DFT results

ferroelectric orthorhombic HfO2, substitutional Zr impurity at the Hf site complexed with a substitutional Ta impurity at the Hf site, charge 0, spin 1/2, about C1 symmetry, nucleus: O with 3 Hf at 2.03 to 2.14 Å, 3.47 Å from the atom with the most spin by hybrid DFT (HSE06) (remark: the electron may be partly the host's own) → ¹⁷O principal hyperfine coupling constant (smallest in magnitude) -5.02 MHz, principal component of A(¹⁷O) with the second-largest magnitude -5.05 MHz, ¹⁷O A-tensor eigenvalue of largest magnitude -7.81 MHz, core-polarization contribution to the ¹⁷O isotropic hyperfine coupling constant 0.49 MHz
α-quartz SiO2(10-10) with 7.6 vicinal silanols per nm², ordered monolayer of the aminosilane C14H16F17NSi (O-H* + R-SiMe2(NMe2) → O-SiMe2R* + HNMe2, R = 1H,1H,2H,2H-perfluorodecyl), packing density 2.55 molecules/nm², 2 per supercell by rev-vdW-DF2 → number of gauche defects in the tails 0 per cell, ⟨N_bonds⟩ (molecule–surface) 1 per molecule, mean molecule–substrate silicon–oxygen bond distance 1.71 Å